Task: estimate the DFT-r2SCAN result for Ti on Hf's site next to a vacancy of Hf in HfSiO4 (I41/amd).
Answer: (0/−2) transition level above the valence band 0.87 eV

Q: What does DFT-HSE06 give for the point defect Clᵢ in scandium oxychloride (ScOCl) (Pmmn, #59)?
A: The (+1/0) donor level above the valence band is 1.92 eV, the (+1/0) donor level below the conduction band is 4.07 eV, the (0/−1) acceptor level above the valence band is 2.15 eV and the (0/−1) acceptor level below the conduction band is 3.85 eV.